Computed values

compound	system	functional	remark	result
clean Ru(0001) surface	(1-ethyl-1,4-cyclohexadiene)(ethylbenzene)ruthenium adsorbed on a full inhibitor layer of aniline (bound by aniline → C6H6N* + ½ H2; 1.9 per nm²), supercell area of 1.57 nm²	transition-state theory on optB88-vdW//r2SCAN+rVV10	not checked against measurements; with estimated vibrations	Arrhenius activation energy of molecular desorption (250 °C) 1.14 eV; log10 of the rate constant of molecular desorption in s⁻¹ (150 °C) 5.5; log10 of the rate constant of molecular desorption in s⁻¹ (250 °C) 8.1; log10 of the rate constant of molecular desorption in s⁻¹ (350 °C) 9.9
a-HfO2 slab with 6.7 surface OH per nm²	tetrakis(dimethylamido)zirconium adsorbed, supercell area of 1.19 nm²	transition-state theory on optB88-vdW//r2SCAN+rVV10	not checked against measurements; one patch of a glass that a learned potential made	Arrhenius activation energy of molecular desorption (250 °C) 1.05 eV; log10 of the rate constant of molecular desorption in s⁻¹ (150 °C) 7.2; log10 of the rate constant of molecular desorption in s⁻¹ (250 °C) 9.7; log10 of the rate constant of molecular desorption in s⁻¹ (350 °C) 11.3; log10 of the rate constant of molecular desorption in s⁻¹ (450 °C) 12.4
amorphous SiO2 with 4.1 OH per nm²	AsH3 adsorbed, 1.45 nm² cell	transition-state theory on optB88-vdW//r2SCAN+rVV10	not checked against measurements; one patch of a glass that a learned potential made; the slab has a lower form	Arrhenius activation energy of molecular desorption (250 °C) 0.38 eV; log10 of the rate constant of molecular desorption in s⁻¹ (150 °C) 10.1; log10 of the rate constant of molecular desorption in s⁻¹ (250 °C) 11.0; log10 of the rate constant of molecular desorption in s⁻¹ (350 °C) 11.6; log10 of the rate constant of molecular desorption in s⁻¹ (450 °C) 11.9
amorphous Al2O3 with 7.2 OH per nm²	WCl5 adsorbed on a full inhibitor layer of bis(dimethylamino)dimethylsilane (bound by SiMe2(NMe2)2 + H* → SiC4H12N* + C2H7N; 1.8 per nm²), less one molecule per cell,, 1.11 nm² cell	transition-state theory on optB88-vdW//r2SCAN+rVV10	not checked against measurements; one patch of a glass that a learned potential made; the slab has a lower form; with estimated vibrations	Arrhenius activation energy of molecular desorption (400 °C) 1.75 eV; log10 of the rate constant of molecular desorption in s⁻¹ (250 °C) 1.2; log10 of the rate constant of molecular desorption in s⁻¹ (400 °C) 5.0; log10 of the rate constant of molecular desorption in s⁻¹ (550 °C) 7.3
amorphous Si3N4 surface with 4.3 NH2 nm⁻² and 4.3 NH nm⁻²	methoxo(methyl)bis(methylcyclopentadienyl)hafnium adsorbed on a full inhibitor layer of acetic acid (bound by AcOH + NH2* → C2H3O2* + NH3; 4.3 per nm²), less one molecule per cell,, supercell area of 1.16 nm²	transition-state theory on rev-vdW-DF2//r2SCAN+rVV10	not checked against measurements; one patch of a glass that a learned potential made; the slab has a lower form; with estimated vibrations	Arrhenius activation energy of molecular desorption (250 °C) 0.84 eV; log10 of the rate constant of molecular desorption in s⁻¹ (150 °C) 8.8; log10 of the rate constant of molecular desorption in s⁻¹ (250 °C) 10.7; log10 of the rate constant of molecular desorption in s⁻¹ (350 °C) 12.0
bare TiN(100)	(2,4-dimethylpentadienyl)(ethylcyclopentadienyl)ruthenium adsorbed on a full inhibitor layer of trimethoxy(propyl)silane (bound by Si(nPr)(OMe)3 → SiC5H13O2* + CH3O*; 1.7 per nm²), less one molecule per cell,, 1.78 nm² cell	transition-state theory on rev-vdW-DF2//r2SCAN+rVV10	not checked against measurements; its electronic state is in doubt; with estimated vibrations	Arrhenius activation energy of molecular desorption (250 °C) 0.72 eV; log10 of the rate constant of molecular desorption in s⁻¹ (150 °C) 10.3; log10 of the rate constant of molecular desorption in s⁻¹ (250 °C) 12.0; log10 of the rate constant of molecular desorption in s⁻¹ (350 °C) 13.1
clean W(110) surface	(cyclopentadienyl)tris(dimethylamido)hafnium adsorbed on a full inhibitor layer of CF3COOH (bound by CF3COOH → C2OF3* + O* + ½ H2; 3.4 per nm²), less one molecule per cell,, supercell area of 1.48 nm²	transition-state theory on optB88-vdW//r2SCAN+rVV10	not checked against measurements; with estimated vibrations	Arrhenius activation energy of molecular desorption (250 °C) 1.63 eV; log10 of the rate constant of molecular desorption in s⁻¹ (150 °C) 4.6; log10 of the rate constant of molecular desorption in s⁻¹ (250 °C) 8.3; log10 of the rate constant of molecular desorption in s⁻¹ (350 °C) 10.8
clean Mo(110) surface	acetone adsorbed, supercell area of 1.12 nm²	transition-state theory on optB88-vdW//r2SCAN+rVV10	not checked against measurements; the adsorbed molecule has a nearly broken bond	Arrhenius activation energy of molecular desorption (250 °C) 1.89 eV; log10 of the rate constant of molecular desorption in s⁻¹ (150 °C) -3.9; log10 of the rate constant of molecular desorption in s⁻¹ (250 °C) 0.4; log10 of the rate constant of molecular desorption in s⁻¹ (350 °C) 3.3; log10 of the rate constant of molecular desorption in s⁻¹ (450 °C) 5.4
a-Ta2O5 slab with 4.7 surface OH per nm²	tricarbonyl(trimethylenemethane)ruthenium adsorbed on a full inhibitor layer of aniline (bound by aniline + OH* → C6H6N* + H2O; 3.9 per nm²), less one molecule per cell,, supercell area of 1.27 nm²	transition-state theory on r2SCAN+rVV10	not checked against measurements; one patch of a glass that a learned potential made; the slab has a lower form; with estimated vibrations	Arrhenius activation energy of molecular desorption (250 °C) 0.52 eV; log10 of the prefactor of molecular desorption in s⁻¹ (250 °C) 17.6; log10 of the rate constant of molecular desorption in s⁻¹ (150 °C) 11.3; log10 of the rate constant of molecular desorption in s⁻¹ (250 °C) 12.5